Simulation summary

Formula & Space group & Functional & Result \\
\hline
Bi & I4/mmm, no. 139 & DFT (PBEsol) & elastic stiffness constant C$_{44}$ -2.57 GPa \\
LaZn$_3$Ga & I4mm, no. 107 & PET-OMat-S (machine-learned potential) & elastic stiffness constant C$_{44}$ 44.34 GPa; Poisson's ratio from the Hill-averaged bulk and shear moduli 0.274; longitudinal sound speed in the polycrystalline material 4.126 km s⁻¹; v$_t$ (polycrystal) 2.303 km s⁻¹; Debye temperature (elastic) 281.4 K \\
In$_3$Ga$_2$P$_4$Sb & R3m, no. 160 & PET-OMAD-S (machine-learned potential) & elastic stiffness constant C$_{44}$ 23.47 GPa; Poisson's ratio from the Hill-averaged bulk and shear moduli 0.313; Vickers hardness H$_V$ from an empirical formula 3.962 GPa; longitudinal sound speed in the polycrystalline material 4.441 km s⁻¹; v$_t$ (polycrystal) 2.317 km s⁻¹; Debye temperature (elastic) 264.7 K \\
YScCu2Ga2 & P-3m1 & SevenNet-0 (machine-learned potential) & elastic stiffness constant C$_{44}$ 24.86 GPa; Poisson's ratio from the Hill-averaged bulk and shear moduli 0.345; longitudinal sound speed in the polycrystalline material 4.370 km s⁻¹; v$_t$ (polycrystal) 2.128 km s⁻¹; Debye temperature (elastic) 272.4 K \\
GaAl$_5$N$_3$P$_3$ & P3m1, no. 156 & DFT (PBEsol) & elastic stiffness constant C$_{44}$ 51.45 GPa; Poisson's ratio from the Hill-averaged bulk and shear moduli 0.289; Vickers hardness H$_V$ from an empirical formula 8.710 GPa; longitudinal sound speed in the polycrystalline material 7.848 km s⁻¹; v$_t$ (polycrystal) 4.278 km s⁻¹; Debye temperature (elastic) 577.2 K \\
YAlN2 & P3m1 & MACE-MPA-0 (machine-learned potential) & elastic stiffness constant C$_{44}$ 20.39 GPa; Poisson's ratio from the Hill-averaged bulk and shear moduli 0.385; longitudinal sound speed in the polycrystalline material 6.334 km s⁻¹; v$_t$ (polycrystal) 2.738 km s⁻¹; Debye temperature (elastic) 378.1 K \\
NbRh2Al & P4/mmm & PET-MAD-S 1.6 (machine-learned potential) & elastic stiffness constant C$_{44}$ 85.14 GPa; Poisson's ratio from the Hill-averaged bulk and shear moduli 0.320; longitudinal sound speed in the polycrystalline material 5.713 km s⁻¹; v$_t$ (polycrystal) 2.939 km s⁻¹; Debye temperature (elastic) 401.1 K \\
Sc2SbS & P-6m2 & PET-MAD-S 1.6 (machine-learned potential) & elastic stiffness constant C$_{44}$ 64.24 GPa; Poisson's ratio from the Hill-averaged bulk and shear moduli 0.245; longitudinal sound speed in the polycrystalline material 5.567 km s⁻¹; v$_t$ (polycrystal) 3.236 km s⁻¹; Debye temperature (elastic) 382.3 K \\